| Compound | Space group | Functional | Volume per atom [Å3/atom] |
|---|---|---|---|
| hexagonal BeScSi | P6₃/mmc | DFT (r2SCAN) | 15.1 |
| ReGe2 | C2/m | DFT (r2SCAN) | 16.1 |
| monoclinic TaI₄Br | C2/m | optB86b-vdW | 37.7 |
| triclinic FeCuRbF₆ | P1 | DFT (r2SCAN) | 15.4 |
| orthorhombic CoMnP₂ | Pmn2₁ | DFT (r2SCAN) | 11.3 |
| hexagonal Zn₃Rh₂Ca | P6/mmm | DFT (r2SCAN) | 16.9 |
| hexagonal CuMgTb | P6̄2m | DFT-PBE | 21.6 |
| hexagonal MnAcGe | P6₃/mmc | DFT (r2SCAN) | 26.0 |